First-principles data

O at an interstitial site in amorphous In-Zn oxide (In:Zn = 1:1 at. ratio), at a site where it rests at charge 0 as a peroxide ion, with O bonded to Zn at 2.08 Å, In at 2.18 Å, and O bonded to Zn at 1.96 Å, In at 2.19 Å, Zn at 2.36 Å, Fermi level at the conduction band minimum, against ½O2
functional: DD-PBE0
remark: a learned potential made the glass; not checked against measurements, and a related check on crystals missed; a single hole may be bound too weakly; one site in one model
defect formation energy, q = -1: 0.51 eV